First-principles data

Crystal, Symmetry, System, Theory, Remark, Surface energy σ [J m⁻²], expt.
Cd2SeTe, R3m, "(11-20) surface, 6.8 Å film", PBE, -, 0.23, -
TaAl12, Im-3, "(001) surface, 3.8 Å film", r²SCAN, doubtful: it includes the strain energy of another functional's geometry, 1.26, -
TlCl, Fm-3m, "(001) surface, 9.8 Å film", PBE, -, 0.08, -
Li2CdSiGe2, R3m, "(11-20) surface, 6.5 Å film", PET-OMat-S (machine-learned potential), -, 0.41, -
Hf3C2N, I4/mmm, "(110) surface, 6.9 Å film", PBEsol, -, 1.88, -
C54 TiGe2, -, "(010) surface, 4.3 Å film", optB88-vdW, doubtful: it includes the strain energy of another functional's geometry, 1.36, -
TiV3Al2C2, P3m1, "(11-20) surface, 5.8 Å film", r²SCAN, doubtful: it includes the strain energy of another functional's geometry, 2.86, -
Cu, Fm-3m, "(110) surface, 5.0 Å film", MEAM (force field), -, 1.38, Cu (Fm-3m): mean surface energy 1.78 J/m²
MAX-phase Ta2GaC, -, "(11-20) surface, 7.7 Å film", PET-OMat-S (machine-learned potential), -, 2.49, -
monoclinic ZrO2, P21/c, "(010) surface, 10.4 Å film", PET-OMat-S (machine-learned potential), -, 2.18, "ZrO2 (monoclinic, P21/c): mean surface energy 1.9 J/m² (surface enthalpy, derived from calorimetric data)"
GaAlN2, P3m1, "(11-20) surface, 7.9 Å film", SevenNet-l3i5 (machine-learned potential), -, 1.90, -
Ga2AlAsSb2, Imm2, "(100) surface, 8.6 Å film", PBE, -, 0.50, -
MgGeO3, C2/m, "(100) surface, 6.2 Å film", rigid-ion Morse (force field), -, 0.68, -
hafnon (HfSiO4), -, "(110) surface, 4.7 Å film", PET-OMat-S+D3(BJ) (machine-learned potential), -, 1.53, -
Mo3WSi8, Immm, "(010) surface, 11.8 Å film", PET-OMAD-S (machine-learned potential), -, 2.42, -
C54 TiSi2, Fddd, "(100) surface, 4.8 Å film", LDA, doubtful: it includes the strain energy of another functional's geometry, 2.30, -
WMo, Cmmm, "(010) surface, 4.5 Å film", PET-MAD-S 1.6 (machine-learned potential), -, 3.13, -
In3TeSeS, P3m1, "(11-20) surface, 6.2 Å film", PBE, doubtful: it includes the strain energy of another functional's geometry, 0.18, -
Mg2Pb, P-3m1, "(10-10) surface, 14.7 Å film", PET-MAD-S 1.6 (machine-learned potential), -, 0.48, -
GaAl2As3, Imm2, "(100) surface, 4.0 Å film", PBEsol, -, 0.64, -
LiCuHBr, R3m, "(11-20) surface, 5.6 Å film", PBE, -, 0.09, -
MgS2, R-3m, "(11-20) surface, 21.9 Å film", LDA, doubtful: it includes the strain energy of another functional's geometry, 0.79, -
B4 MgSe, -, "(11-20) surface, 10.5 Å film", r²SCAN, -, 0.51, -
chalcopyrite MgSiN2, I-42d, "(110) surface, 8.1 Å film", MACE-MPA-0 (machine-learned potential), -, 2.26, -